amorphous Ga-Zn oxide (Ga:Zn = 5:1), O atom (neighbours Ga at 1.87 Å (which has 4 O), Ga at 1.88 Å (4 O), Zn at 1.93 Å (4 O); 2.53 Å from the defect) at an O vacancy (charge 0; the missing O was bonded to 2 Ga and 1 Zn; nearest metals Ga at 1.6 Å, Ga at 1.6 Å, Zn at 2.3 Å, Ga at 2.9 Å and Ga at 3.2 Å) by LAK ΔSCF on r²SCAN geometries (remark: not checked against measurements; a learned potential made the glass) → O 1s core-level binding energy shift relative to the O average in the defect-free film 0.31 eV
reaction Ir(C2H4)2(acac)* → Ir(C2H4)2* + acac* on Ir(111) precovered with 2.5 acac per nm², 1.61 nm² cell, acac: acetylacetonate by r²SCAN+rVV10//rev-vdW-DF2 (remark: the same calculation in rev-vdW-DF2 missed its lab check on clean surfaces' barriers; the barrier may be far too high, as the path may not begin at the reactant's lowest pose; it binds differently on the clean surface) → transition-state energy relative to that on the clean surface, both referenced to the gas phase 2.62 eV
Si0.5Ge0.5 (100) (2×1) dimer-reconstructed surface, one H per dimer atom, partly Cl-substituted (3.3 Cl/nm² in place of H), recoil ejection of SiCl from the surface, kick along the outward normal to the group SiCl as a whole, which has 3 Si-Ge bonds to the surface and whose Si lies 1.93 Å below the highest atom, 1.22 nm² cell at 0 K, one trajectory after a recoil of 8.046 eV by r²SCAN molecular dynamics → largest slab-atom displacement at the moment the ejected SiCl comes clear 1.06 Å
S adsorbed on clean Mo(211), coverage 4.1 nm⁻², reaction S(g) → S(surface), 0.97 nm² cell by RPBE//r²SCAN+rVV10 (remark: r2SCAN+rVV10 missed its lab check; r2SCAN+rVV10's magnetism here may be an artefact) → mean reaction energy between zero coverage and this coverage -5.44 eV
a single Hf adatom at an A step (with a square microfacet) of Au(111) by PBEsol (remark: the same calculation in r2SCAN+rVV10 missed its lab check on metal adatoms; the adatom is metastable, as it's lower once it enters or rearranges the surface) → Ead at the lower side of the step edge (isolated-atom reference, negative = stable) -6.930 eV
diamond cubic elemental silicon, Pt–Se complex (PtSi–SeSi), net spin 0 μB at charge +2 and 1 μB at charge +1 by DD-r²SCAN (remark: from an extrapolated curve; such barriers missed their lab check, and real ones can be far lower) → ΔEb for electron capture, q = +2 (classical, from potential energy curves along the configuration coordinate) 1.21 eV
H12Si108 model of a-Si:H with 10% H, reaction Si-H + H2S → Si-SH + H2 of one molecule with one Si-H bond, at one 1.49 Å bond picked as typical, with the attacked Si bonded to 1 H and 3 Si, and the leaving H to 1 Si by r²SCAN+rVV10 (remark: this method missed its lab check on reaction energies; a learned potential made the glass; some cells of the glass have a lower form) → final-state energy relative to the free reactant molecule and pristine glass (by-product in the gas phase, negative if exoergic) 0.34 eV
HfF4(-111) slab, reaction HfCl2* + F* + HCl(g) → HfCl3* + HF(g) at a top Hf atom (originally bonded to 6 F), 1.78 nm² cell by ωB97M-V//r²SCAN+rVV10 (remark: not checked against measurements; a state may be metastable) → reaction energy of ligand uptake 0.55 eV
m-zirconium oxide, Ca–vacancy complex (CaZr–VO), charge -1, spin 1/2, on the O site with 3 Zr at a mean 2.09 Å, about C1 symmetry, nucleus: Zr with 6 O at 2.05 to 2.27 Å, 3.48 Å from the atom with the most spin by HSE06 → Voronoi spin population of the atom 0.245 electrons, local s-channel spin population (PAW-sphere projection) 0.019 electrons, net p-electron spin within the atom's projector augmented-wave sphere 0.006 electrons, d contribution to the site's PAW-sphere spin magnetisation 0.102 electrons, f-projected spin magnetization within the atom's PAW sphere 0.001 electrons
Ru (ruthenium metal) (Fm-3m), under a constant hydrostatic tension of 2 GPa, in tension along [100], other stresses relaxed, stress and strain counted from the hydrostatic state by r2SCAN (remark: past the first instability in r2SCAN) → separation of the neighboring ruthenium atoms pulled apart most under tensile loading to 7.5% strain 2.758 Å, separation of the neighboring ruthenium atoms pulled apart most under tensile loading to 10% strain 2.786 Å, separation of the neighboring ruthenium atoms pulled apart most under tensile loading to 12.5% strain 2.816 Å, separation of the neighboring ruthenium atoms pulled apart most under tensile loading to 15% strain 2.847 Å, separation of the neighboring ruthenium atoms pulled apart most under tensile loading to 17.5% strain 2.878 Å, separation of the neighboring ruthenium atoms pulled apart most under tensile loading to 20% strain 2.909 Å
cubic diamond (carbon), F in an interstitial position (F(i)), charge -1, no free-carrier scattering by r²SCAN + T-matrix and Boltzmann transport (remark: this method missed its lab check on dopants that give free carriers; may not be converged in the phonon mesh; rough, as an atom is too loosely held to be harmonic) → defect density required to reduce the lattice thermal conductivity by 10% at 300 K 2.8e+18 cm⁻³, defect density required to reduce the lattice thermal conductivity by 50% at 300 K 4.7e+19 cm⁻³
wurtzite aluminium nitride (P6_3mc), Ca–Si complex (CaAl–SiAl), charge +1, spin 1/2, about C1 symmetry, nucleus: Al with 4 N at 1.86 to 1.94 Å, 1.94 Å from the atom with the most spin by DD-PBE0 on HSE06 geometries → quadrupole coupling constant CQ(²⁷Al) 9.23 MHz, Voronoi spin population of the atom -0.001 electrons
germanium-I, Si-vacancy complex (SiGe–VGe), net spin 0 μB at charge 0 and 1 μB at charge -1, in a metastable form at charge -1 by DD-r²SCAN (remark: the spin is unsure; the pair isn't bound at some charges; depends on the cell's size) → configuration coordinate displacement ΔQ for the 0/-1 transition 1.66 amu^½ Å, largest single-atom relaxation between charge states 0 and -1 0.08 Å
rock salt magnesia, Al–Sc complex (AlMg–ScMg), charge +1, spin 1/2, about C2v symmetry, nucleus: O with 6 Mg at 2.08 to 2.13 Å, 3.62 Å from the atom with the most spin, mean of 4 alike by r²SCAN on HSE06 geometries → oxygen-17 quadrupole coupling constant (QCC) -0.32 MHz, Voronoi spin population of the atom 0.005 electrons
Ga vacancy near the pseudomorphic Al0.25Ga0.75N/GaN(0001) interface, 1.0 Å into the GaN from interface 1, the Ga face, (0001), of GaN against Al0.25Ga0.75N, at a site bonded to 4 N by HSE06 (remark: one site in one model) → net spin magnetic moment in charge state -1 2 μB, closest N–N distance across the vacancy at charge -1 3.45 Å, largest atomic Hirshfeld spin population, on N, charge state -1 0.74 μB
low-cristobalite SiO2 (101) facet terminated by single silanols at 4.9/nm², N atom (in C9H24N3O3Zr; bonded to 2 C and Zr; one of 3 alike) of the adsorbed product of the step O-Zr(NEtMe)3* + O3 → O-Zr(NEtMe)2(NMeCHMe-OOOH)* (earlier: Zr(NEtMe)4 binds at O-H and loses NEtMe as HNEtMe), coverage 0.61 per nm² by HSE06 ΔSCF on r²SCAN+rVV10 geometries (remark: not checked against measurements; the product may have lower forms) → N 1s core-level shift with respect to N bound to 2 C and Zr in gaseous Zr(NEtMe)4 0.17 eV
adsorbate-free Al (111) facet, C atom (in C5H5; bonded to H and 2 C; one of 4 alike) of the adsorbed product of the step CoCp2 → Co(C5H5)* + C5H5*, coverage 0.91 per nm² by RPBE ΔSCF on r²SCAN+rVV10 geometries (remark: not checked against measurements; the product may have lower forms) → XPS chemical shift of C 1s vs. C bonded to 4 H in CH4(g) (adsorbate-free surface work function added) -2.76 eV
BN (F-43m), Mg on B's site next to interstitial H, charge +1, spin 1/2, about Cs symmetry by r²SCAN on HSE06 geometries (remark: probably depends on the cell's size) → total spin-up minus spin-down population of the B atoms -0.02 electrons, total spin-up minus spin-down population of the H atoms 0.00 electrons, total spin-up minus spin-down population of the Mg atoms 0.02 electrons, total spin-up minus spin-down population of the N atoms 1.00 electrons
4H-SiC(0001) surface with each topmost Si atom terminated by one H atom, etch step (*C)3Si(OH) + H2O(g) → (*C)2Si(OH)2 + *CH (H2O breaking the Si-C back bond), 0.98 nm² cell by r²SCAN+rVV10 (remark: on the hexagonally stacked one of this polytype's two terraces) → vacuum-aligned HOMO level of the starting slab -6.02 eV, slab LUMO energy vs. vacuum before the reaction step -3.20 eV, outward dipole moment of the cell at the TS relative to the unreacted surface 0.26 e Å
H transfer from H2O* to hfac* to form Hhfac* and OH* on the Rh(100) surface, Hhfac: hexafluoroacetylacetone (enol), hfac: hexafluoroacetylacetonate by rev-vdW-DF2 (remark: not checked against measurements) → energy of reaction with all species adsorbed separately -0.32 eV
the reaction SiCl4* → SiCl3* + Cl* on Si-terminated Mo3Si(110) precovered with 3.0 CO per nm², 1.35 nm² cell by harmonic transition-state theory on RPBE//rev-vdW-DF2 (remark: any barrier to entering the layer is left out; DFT didn't follow the whole path; may be too fast, as any rise to the separated fragments isn't counted) → log10 of the reactive uptake coefficient at 300 °C, excluding site blocking by the layer -12.8
wurtzite gallium(III) nitride (P6_3mc), Cd–Mg complex (CdGa–MgGa), charge 0, spin 1, about Cs symmetry, nucleus: Ga with 4 N at 1.93 to 1.96 Å, 5.2 Å from the atom with the most spin by PBEsol on HSE06 geometries → ⁶⁹Ga quadrupolar coupling constant CQ 6.75 MHz, Voronoi spin population of the atom 0.002 electrons
H3PO4 attack on a SiF3-NHBH2 cluster representing SiBN with Si–N bond rupture in aqueous medium, 3 further explicit waters, etchant at 1 mol/L, associative path by ωB97M-V/SMD//B3LYP-D4 (remark: this method missed its lab check) → reactant complex (RC) electronic energy relative to infinitely separated reactants -36.1 kJ/mol, Eel(TS1, Si-O formation) − Eel(separated reactants) -35.7 kJ/mol, relative electronic energy of the first intermediate (adduct, separated reactants = 0) -52.8 kJ/mol, electronic energy of the hydrogen-transfer transition state (TS2) referenced to the infinitely separated reactants 0.1 kJ/mol, electronic energy of the second reaction intermediate (adduct) measured from the reactants at infinite separation -36.0 kJ/mol, ΔEel of the Si–N bond-breaking transition state TS3 vs. separated reactants -34.3 kJ/mol
alpha-aluminium oxide (R-3c), C–Ga complex (CO–GaAl), charge 0, C1 symmetry, local vibrational mode: the only one by HSE06 at r²SCAN's lattice (remark: its lab check passed, but had no case like this; may lie within the host's longitudinal optical band) → ω_harm 907 1/cm